{"compound": "RbNa3Li12Ge4O16", "space_group": "I4/m", "method": "r2SCAN", "elastic shear modulus [GPa]": 36, "Young's modulus E [GPa]": 93}
{"compound": "Zr3SiO8", "space_group": "I-42m", "system": "interstitial H atom", "method": "r2SCAN", "remark": "may include the filling of a band", "binding energy (BE) of one additional H atom [eV]": -2.62}
{"compound": "CaTeO3", "space_group": "Pmmn", "system": "(001) surface", "method": "HSE06, as a correction to r2SCAN+rVV10", "remark": "the crystal distorts in a learned potential", "HSE06 ionization potential of the most stable surface [eV]": 5.41, "HSE06 electron affinity [eV]": 1.29}
{"compound": "Sn2ZnMgAs4", "space_group": "I-4", "system": "Na-on-Zn substitution", "method": "a hydrogen-like model (on r2SCAN+rVV10's band mass)", "remark": "a hydrogen-like estimate", "acceptor CTL w.r.t. VBM [eV]": 0.02, "deepest defect energy level (above the VBM or below the CBM, whichever is closer) [eV]": 0.02}
{"compound": "MnNbSi (20-21) surface", "space_group": "P-62m", "method": "r2SCAN", "E_surf [J m⁻²]": 2.3}
{"compound": "AlRe3Hf4", "space_group": "Pmmm", "method": "r2SCAN", "formation enthalpy [eV atom⁻¹]": -0.4}
{"compound": "Ni3Sc2Ge5", "space_group": "Ibam", "method": "r2SCAN", "density [g cm⁻³]": 6.79, "ΔE vs. competing phases [meV atom⁻¹]": 64, "cohesive energy Ec [eV atom⁻¹]": 4.65, "density of states at the Fermi level [per eV per atom]": 0.26}
{"compound": "ordered Mg0.75Hg0.25S", "space_group": "P-43m", "system": "Au-on-Mg substitution", "method": "the study of a defect (r2SCAN, along one configuration coordinate)", "FWHM of the defect emission band at 300 K [eV]": 0.40, "Huang-Rhys factor of the defect": 22.7}